First-principles data

- atomic I adsorbed on Ru(0001) precovered with 1.3 dmbd per nm², 1.59 nm² cell, dmbd: 2,3-dimethylbutadiene: optB88-vdW//rev-vdW-DF2 (remark: the same calculation in rev-vdW-DF2 missed its lab check on clean surfaces) adsorption energy, with more negative values meaning stronger binding -3.51 eV